DFT results

## gas-phase reaction TiHF3 → TiF2 + HF
CCSD(T)//PBE0-D3(BJ) results
remark: not checked against measurements
reaction enthalpy at 298 K: 296.0 kJ/mol

## exchange reaction NbF5(g) + Al(C2H5)3(g) → Nb(C2H5)F4(g) + Al(C2H5)2F(g)
PW6B95-D3(BJ)//ωB97X-D3(BJ) results
remark: not checked against measurements
enthalpy of reaction at 298 K: -57.5 kJ/mol

## gas-phase reaction ZnH(NEtMe) → ZnH2 + MeN=CHMe
ωB97M(2)//PBE0-D3(BJ) results
remark: not checked against measurements
reaction enthalpy at 298 K: 97.1 kJ/mol

## gas-phase conversion of VOCl3 to VO(SiH3)Cl2 via silylation by SiH4 with release of HCl
ωB97M-V//ωB97X-D3(BJ) results
remark: not checked against measurements; a species has a lower, rearranged form
enthalpy of reaction at 298 K: 85.7 kJ/mol
reaction free energy ΔG at 100 °C and 1 bar: 77.8 kJ/mol
reaction free energy ΔG at 200 °C and 1 bar: 76.0 kJ/mol
reaction free energy ΔG at 300 °C and 1 bar: 74.0 kJ/mol
reaction free energy ΔG at 400 °C and 1 bar: 71.9 kJ/mol

## gas-phase reaction Hdmap → CH3N(CH2)CH3 + CH3CHOH, Hdmap: 1-dimethylamino-2-propanol
PBE0-D3(BJ) results
remark: not checked against measurements
reaction enthalpy at 298 K: 313.7 kJ/mol
ΔrS at 298 K, 1 bar: 209 J/(mol K)

## gas-phase reaction Al(CH3)Br2 → Al(CH3)Br + Br
rev-vdW-DF2//PBE0-D3(BJ) results
remark: not checked against measurements
reaction enthalpy at 298 K: 404.5 kJ/mol

## the gas-phase reaction La(NEt2)3 → LaH(NEt2)2 + EtN=CHMe
CCSD(T)//PBE0-D3(BJ) results
remark: not checked against measurements
reaction enthalpy at 298 K: 177.0 kJ/mol

## the gas-phase protolysis GeH4 + N2H4 → GeH3NHNH2 + H2
PW6B95-D3(BJ)//ωB97X-D3(BJ) results
enthalpy of reaction at 298 K: 13.4 kJ/mol

## gas-phase reaction SiI3N(C(CH3)(NCH3))(CH3) → CH3NC(CH3)NCH2 + SiHI3
optB88-vdW//PBE0-D3(BJ) results
remark: not checked against measurements
reaction enthalpy at 298 K: 199.7 kJ/mol

## gas-phase protolysis Rh(acac)(cod) + HCOOH → Rh(HCOO)(cod) + Hacac, Hacac: acetylacetone (enol), acac: acetylacetonate, cod: 1,5-cyclooctadiene
r2SCAN-D4//ωB97X-D3(BJ) results
remark: the same calculation in ωB97M-V missed its lab check on transition metals' reaction enthalpies
enthalpy of reaction at 298 K: 39.2 kJ/mol

## the gas-phase reaction Hf(CH3)2Cp2 + SiH(OSiH3)3 → Hf(Si(OSiH3)3)(CH3)Cp2 + CH4, second reactant: a molecular model of a hydride; surface modeled: silica
PBE0-D3(BJ)//ωB97X-D3(BJ) results
remark: not checked against measurements
enthalpy of reaction at 298 K: -45.8 kJ/mol

## gas-phase reaction Al(CH3)3 + SiH(NH2)3 → AlH(CH3)2 + Si(CH3)(NH2)3, second reactant: a molecular model of a hydride on nitride; surface modeled: silicon nitride
r2SCAN-D4//ωB97X-D3(BJ) results
remark: not checked against measurements; the pair has a much lower bound form, so the molecule may stay on the site instead
enthalpy of reaction at 298 K: -3.6 kJ/mol

## the gas-phase reaction Rh(C5Me5)(CO)2 + NH3 → Rh(NH2)(CO)2 + C5Me5H
r2SCAN-D4//PBE0-D3(BJ) results
remark: not checked against measurements
reaction enthalpy at 298 K: 179.0 kJ/mol

## gas-phase reaction B(OtBu)3 + H2O → B(OH)(OtBu)2 + tBuOH
CCSD(T)//PBE0-D3(BJ) results
remark: not checked against measurements
reaction enthalpy at 298 K: 2.6 kJ/mol

## the gas-phase protolysis MoF6 + HCl → MoClF5 + HF
r2SCAN-D4//ωB97X-D3(BJ) results
remark: the same calculation in ωB97M-V missed its lab check on transition metals' reaction enthalpies
enthalpy of reaction at 298 K: 30.9 kJ/mol

## the gas-phase reaction CH3C(CH2)CCH → CH2CCCH + CH3
ωB97M-V//PBE0-D3(BJ) results
reaction enthalpy at 298 K: 383.8 kJ/mol

## the gas-phase reaction PH2(OSiMe3) → PH + SiMe3(OH)
ωB97M(2)//PBE0-D3(BJ) results
remark: not checked against measurements
reaction enthalpy at 298 K: 219.0 kJ/mol

## gas-phase reaction AlH2(CH2CHCH2) → AlH2 + CH2CHCH2
ωB97M-V//PBE0-D3(BJ) results
remark: not checked against measurements
reaction enthalpy at 298 K: 301.3 kJ/mol

## gas-phase ligand exchange Cu(iPr-amd) + SiH2Cl2 → CuCl + SiH2ClN(C(CH3)(NCH(CH3)2))(CH(CH3)2), iPr-amd: N,N'-diisopropylacetamidinate
r2SCAN-D4//ωB97X-D3(BJ) results
remark: not checked against measurements
enthalpy of reaction at 298 K: -35.8 kJ/mol

## the gas-phase reaction Sn(NEtMe)4 → Sn(NHMe)(NEtMe)3 + C2H4
ωB97M-V//PBE0-D3(BJ) results
remark: not checked against measurements
reaction enthalpy at 298 K: 83.0 kJ/mol
Gibbs energy change on reaction at 298 K and 1 bar: 31 kJ/mol
Gibbs energy change on reaction at 500 K and 1 bar: -5 kJ/mol
Gibbs energy change on reaction at 700 K and 1 bar: -40 kJ/mol

## gas-phase reaction Hf(nPr)4 → HfH(nPr)3 + propene
ωB97M-V//PBE0-D3(BJ) results
remark: not checked against measurements
reaction enthalpy at 298 K: 117.7 kJ/mol
Gibbs energy change on reaction at 298 K and 1 bar: 65 kJ/mol
Gibbs energy change on reaction at 500 K and 1 bar: 26 kJ/mol
Gibbs energy change on reaction at 700 K and 1 bar: -13 kJ/mol

## gas-phase reaction TiF4 + H2O → TiF3(OH) + HF
ωB97M-V//PBE0-D3(BJ) results
remark: not checked against measurements
reaction enthalpy at 298 K: 39.2 kJ/mol
Gibbs energy change on reaction at 298 K and 1 bar: 32 kJ/mol
Gibbs energy change on reaction at 500 K and 1 bar: 27 kJ/mol
Gibbs energy change on reaction at 700 K and 1 bar: 22 kJ/mol

## gas-phase reaction Hf(CH3O)(MeCp)2(CH3) + cyclo[NHSiH2NHSiH2] → Hf(cyclo[NSiH2NHSiH2])(CH3O)(MeCp)(CH3) + MeCpH, second reactant: a molecular model of a silazane ring of two Si; surface modeled: silicon nitride; MeCpH: 1-methylcyclopentadiene
PBE0-D3(BJ)//ωB97X-D3(BJ) results
remark: not checked against measurements; a structure keeps a stray imaginary mode
enthalpy of reaction at 298 K: 35.5 kJ/mol

## gas-phase reaction In(NEt2) → InH + EtN=CHMe
PBE0-D3(BJ) results
remark: not checked against measurements
reaction enthalpy at 298 K: 137.8 kJ/mol
molar reaction entropy Δ_rS_m at 298 K and 1 bar: 162 J/(mol K)

## the gas-phase ligand exchange TaF5 + Al(C2H5)3 → Ta(C2H5)F4 + Al(C2H5)2F
PBE0-D3(BJ)//ωB97X-D3(BJ) results
remark: not checked against measurements
enthalpy of reaction at 298 K: -42.3 kJ/mol

## the gas-phase oxidative addition Ir(acac)(CO) + NH3 → IrH(acac)(NH2)(CO), acac: acetylacetonate
ωB97M-V//ωB97X-D3(BJ) results
remark: this method missed its lab check on transition metals' reaction enthalpies; a species has a lower, rearranged form
enthalpy of reaction at 298 K: -129.3 kJ/mol
reaction free energy ΔG at 100 °C and 1 bar: -72.3 kJ/mol
reaction free energy ΔG at 200 °C and 1 bar: -57.0 kJ/mol
reaction free energy ΔG at 300 °C and 1 bar: -41.8 kJ/mol
reaction free energy ΔG at 400 °C and 1 bar: -26.9 kJ/mol

## gas-phase protolysis Ni(CH2CHCH2)Cp + HCl → Ni(CH2CHCH2)Cl + CpH
ωB97M-V//ωB97X-D3(BJ) results
remark: this method missed its lab check on transition metals' reaction enthalpies
enthalpy of reaction at 298 K: 45.2 kJ/mol
reaction free energy ΔG at 100 °C and 1 bar: 28.3 kJ/mol
reaction free energy ΔG at 200 °C and 1 bar: 24.0 kJ/mol
reaction free energy ΔG at 300 °C and 1 bar: 19.9 kJ/mol
reaction free energy ΔG at 400 °C and 1 bar: 15.9 kJ/mol

## gas-phase reaction Al(CH3CH(CH2)CH3)Cl2 → Al(CH3CHCH2)Cl2 + CH3
ωB97M-V//PBE0-D3(BJ) results
remark: not checked against measurements
reaction enthalpy at 298 K: 332.5 kJ/mol

## gas-phase reaction Al(CH3CH2CH2CH2)(CH3)2 → Al(CH3CH2CH2CH2)(CH3) + CH3
ωB97M(2)//PBE0-D3(BJ) results
remark: not checked against measurements
reaction enthalpy at 298 K: 353.8 kJ/mol

## gas-phase reaction cyclo[C(CH(CH3)2)CH2CH2CH(CH3)CH2CH] → cyclo[C(CHCH3)CH2CH2CH(CH3)CH2CH] + CH3
CCSD(T)//PBE0-D3(BJ) results
reaction enthalpy at 298 K: 312.5 kJ/mol

## bimolecular gas-phase abstraction step O + AlH(CH3)2 → Al(CH3)2 + OH
ωB97M-V//ωB97X-D3(BJ) results
enthalpy of reaction at 298 K: -66.3 kJ/mol
reaction free energy ΔG at 100 °C and 1 bar: -72.5 kJ/mol
reaction free energy ΔG at 200 °C and 1 bar: -74.3 kJ/mol
reaction free energy ΔG at 300 °C and 1 bar: -76.0 kJ/mol
reaction free energy ΔG at 400 °C and 1 bar: -77.6 kJ/mol

## gas-phase reaction MoO2Br2 + SiF(OSiH3)3 → MoO2BrF + SiBr(OSiH3)3, second reactant: a molecular model of a fluoride; surface modeled: silica
ωB97M-V//ωB97X-D3(BJ) results
remark: not checked against measurements
enthalpy of reaction at 298 K: 61.0 kJ/mol
reaction free energy ΔG at 100 °C and 1 bar: 55.4 kJ/mol
reaction free energy ΔG at 200 °C and 1 bar: 54.1 kJ/mol
reaction free energy ΔG at 300 °C and 1 bar: 52.7 kJ/mol
reaction free energy ΔG at 400 °C and 1 bar: 51.4 kJ/mol